Computed values

LaAgTe (space group P4/nmm, tetragonal) / r2SCAN+SOC / volume 29.7 A^3/atom
Cu5AuIn2 (space group I4/mmm, tetragonal) / PET-OMAD-S (machine-learned potential) / Voigt–Reuss–Hill shear modulus 37.81 GPa / Young's modulus E in the Hill approximation 102.6 GPa / C11 164.1 GPa / C12 96.44 GPa / C13 105.3 GPa / C33 137.7 GPa